First-principles data

- Hf4Al11Si (space group Pmmm): r²SCAN width of the photon-energy range with hyperbolic dispersion 0.00 eV, average interband contribution to Im(ε) in the 800–2500 nm range 29
- SrPdAgSn2 (space group I-4m2): r²SCAN width of the photon-energy range with hyperbolic dispersion 0.00 eV, average interband contribution to Im(ε) in the 800–2500 nm range 14
- Zr$_{4}$PtGa$_{3}$ (space group Pmm2, no. 25): r²SCAN width of the photon-energy range with hyperbolic dispersion 0.00 eV, average interband contribution to Im(ε) in the 800–2500 nm range 42
- Mg$_{3}$Ni$_{4}$Al (space group P4/mmm, no. 123): r²SCAN width of the photon-energy range with hyperbolic dispersion 0.00 eV, average interband contribution to Im(ε) in the 800–2500 nm range 28
- W$_{5}$Si$_{3}$ (pentatungsten trisilicide) (space group I4/mcm, no. 140): r²SCAN width of the photon-energy range with hyperbolic dispersion 0.00 eV, average interband contribution to Im(ε) in the 800–2500 nm range 55
- LaCu$_{3}$Ge (space group Cmcm, no. 63): r²SCAN width of the photon-energy range with hyperbolic dispersion 0.00 eV, average interband contribution to Im(ε) in the 800–2500 nm range 39
- Ba$_{2}$Sr$_{3}$In$_{5}$Sn (space group P$\bar{6}$m2, no. 187): r²SCAN width of the photon-energy range with hyperbolic dispersion 0.00 eV, average interband contribution to Im(ε) in the 800–2500 nm range 32
- Mg2Pd2Pt4P (space group I4/mmm): r²SCAN width of the photon-energy range with hyperbolic dispersion 0.00 eV, average interband contribution to Im(ε) in the 800–2500 nm range 39
- Ca$_{2}$Pd$_{5}$Sn (space group I4mm, no. 107): r²SCAN width of the photon-energy range with hyperbolic dispersion 0.00 eV, average interband contribution to Im(ε) in the 800–2500 nm range 43
- CaY5Te6 (space group C2/m): r2SCAN+rVV10 width of the photon-energy range with hyperbolic dispersion 0.00 eV, average interband contribution to Im(ε) in the 800–2500 nm range 6.6
- Cu2PtAl (space group I-4m2): r²SCAN width of the photon-energy range with hyperbolic dispersion 0.00 eV, average interband contribution to Im(ε) in the 800–2500 nm range 29
- Y$_{3}$Se$_{2}$S$_{2}$ (space group C2/m, no. 12): r2SCAN+rVV10 width of the photon-energy range with hyperbolic dispersion 0.02 eV, average interband contribution to Im(ε) in the 800–2500 nm range 2.9